{"compound": "freestanding Hf₀.₅Zr₀.₅O₂ membrane with (001) faces and 6 cation layers, derived from the tetragonal P42/nmc polymorph", "system": "indexed on a 3.6 × 3.6 × 5.2 Å cell, Hf and Zr in alternate planes, with 1 × (O replaced by NH) on each face per 26 Å² cell", "method": "HSE06 on r²SCAN+rVV10 geometries", "remark": "not checked against measurements; the bare film is only metastable; it may have no barrier to the lower form; only metastable", "energy change from the bare film (per O replaced by NH, taking up NH3 and giving off H2O, negative if favorable) [eV]": 0.999}
{"compound": "a free-standing (100) film of 6 cation layers cut from antipolar orthorhombic (Pbca) HfO2", "system": "indexed on a 10.0 × 5.2 × 5.0 Å cell, with 2 H2O taken up on each face per 26 Å² cell", "method": "PBEsol on r²SCAN+rVV10 geometries", "remark": "the same calculation in r2SCAN+rVV10 missed its lab check; the bare film is only metastable", "energy change from the bare film (per H2O taken up, negative if favorable) [eV]": -1.726}
{"compound": "free-standing (100) slab of polar orthorhombic (Pca21) ZrO₂ with 4 cation layers", "system": "polar axis c, with 2 × (O replaced by 2 F) on each face per 26 Å² cell", "method": "r²SCAN on r²SCAN+rVV10 geometries", "remark": "not checked against measurements; the bare film is only metastable", "energy change from the bare film (per O replaced by 2 F, taking up HF and giving off H2O, negative if favorable) [eV]": -2.509}